Calculated properties

SrCuO2 (Cmcm) | vdW-DF-cx | D_calc: 5.39 g/cm³ | Fermi-level density of states: 0.174 per eV per atom [experiment: density 5.32 g/cm³ (single crystal, X-ray density)]
Na₂PdH₂ (I4/mmm) | r2SCAN | minimum plasma frequency over all directions: 0.55 eV | largest principal plasma frequency: 2.03 eV | square root of the Fermi-surface average of v_F²: 4.68 10⁵ m/s | resistivity–MFP product: 85.5 10⁻¹⁶ Ω m² | best-axis ρλ product: 59.7 10⁻¹⁶ Ω m² | ρλ along the worst axis: 635.9 10⁻¹⁶ Ω m²
2H-MoSeS (P63mc) | r2SCAN | E_form: -0.9 eV atom⁻¹
cesium tetrafluoroantimonate (CsSbF₄) (Pmmn) | HSE06 | calculated electronic band gap: 5.5 eV
AgI (F-43m) | r2SCAN+D4 | magnetic moment: 0.0 μB per atom
PtThTe (P4/nmm) | r2SCAN | E_form: -1.3 eV atom⁻¹
AgTeI (P4₁) | r2SCAN+rVV10 | magnetic moment: 0.0 μB per atom
K₄B₁₀O₁₅(OH)₄ (C2/c) | HSE06, on the structure from r2SCAN | HSE06 electronic dielectric constant: 2.29
chalcopyrite zinc silicon diarsenide (I-42d) | r2SCAN+rVV10 | effective hole mass mh* along the direction of largest mass: 0.39 m_e | energy separation to the next band at the valence band maximum: 0.13 eV | minimum CB to CB+1 separation ΔE_min around the CBM: 0.16 eV | smallest separation ΔE_min to the next band for near-edge hole states: 0.06 eV | absolute CBM offset between spin channels: 0.00 eV | splitting between the spin-up and spin-down valence band maxima: 0.00 eV
RbGeCl₂F (P2₁/m) | r2SCAN+rVV10 | D_calc: 2.83 g/cm³ | energy relative to competing phases: 71 meV/atom | energy of cohesion: 3.57 eV atom⁻¹
KBiO₂ (C2/c) | HSE06 | high-frequency dielectric constant: 3.61 | min. optical phonon freq. (Γ point): 62 cm⁻¹ | highest zone-centre vibrational frequency including the LO shift: 612 cm⁻¹
antimony(III) oxychloride (SbOCl) (Pnma) | HSE06 | calculated smallest direct gap: 3.97 eV
InPS₄ (I-4) | r2SCAN+rVV10 | D_calc: 3.15 g/cm³ | energy relative to competing phases: 1 meV/atom [experiment: density 3.16 g/cm³ (tetragonal)]
diindium triselenide (In₂Se₃) (Cm) | r2SCAN | magnetic moment: 0.0 μB per atom
Ni₂CrSbO₆ (R3) | r2SCAN+U, averaged at 300 K | average hole effective mass: 5.66 m_e
Hf₂Ni₂AlSb (P-4m2) | r2SCAN | D_calc: 9.63 g/cm³ | energy of cohesion: 5.34 eV atom⁻¹ | Fermi-level density of states: 0.138 per eV per atom
zinc-blende manganese monosulfide | r2SCAN+rVV10 | D_calc: 3.45 g/cm³ | energy relative to competing phases: -66 meV/atom | energy of cohesion: 4.37 eV atom⁻¹ [experiment: density 3.3 g/cm³ (β); MnS (Fm-3m): cohesive energy 4.03 eV per atom]
CsSnBrCl2 (P21/c) | r2SCAN+rVV10 | E_form: -1.6 eV atom⁻¹
CaLaHg₄ (P6/mmm) | linear response in PBEsol | electron-phonon coupling strength: 0.56
MgS2 (Pnma) | r2SCAN | D_calc: 2.46 g/cm³ | energy relative to competing phases: 85 meV/atom | energy of cohesion: 3.57 eV atom⁻¹
BaZn₂PF₃ (P4mm) | r2SCAN | magnetic moment: 0.0 μB per atom
GaSb(PO₄)₂ (P1) | r2SCAN | magnetic moment: 0.0 μB per atom
Ca₃In₂N₄ (C2/m) | DD-RSH-CAM with spin-orbit coupling | calculated electronic band gap: 1.8 eV
LiCuGa (P6₃/mmc) | r2SCAN | bandwidth of hyperbolic dispersion: 0.00 eV | C*ab: 19 | CIE 1976 lightness (L*): 90 | a* (CIE 1976 L*a*b*): 2 | CIELAB yellow-blue coordinate b*: 18 | lowest of the three principal plasma energies: 7.30 eV
ScCd₂In₃ (P-3m1) | r2SCAN | E_form: -0.2 eV atom⁻¹
LiNi₃O₄ (C2/m) | r2SCAN+U | CV/V (r2SCAN+U, harmonic, T = 298 K): 3.67 MJ/(m³·K)
Hf3HgB4 (R-3m) | r2SCAN | 300 K resistivity of 8-nm-wide square nanowires calculated with the r²SCAN functional: 32.6 μΩ-cm
BaPb₂Cl₃F₃ (P-62m) | HSE06 | atomic volume: 21 Å^3/atom
NaNbS₆ (Cc) | crystal optics for second-harmonic generation (r2SCAN's bands, shifted to HSE06's gap) | minimum phase-matchable second-harmonic wavelength λSH: 516 nm | birefringence Δn at 1550 nm: 0.466 | SHG walk-off angle (best PM direction, 1550 nm fundamental): 8.2 degrees
NdPtAsO (Pmmn) | r2SCAN+rVV10 | atomic volume: 18 Å^3/atom
Na₂NiP₂ (Cmcm) | r2SCAN+rVV10 | magnetic moment: 0.0 μB per atom
AuSiSb (R3m) | HSE06 | calculated electronic band gap: 1.1 eV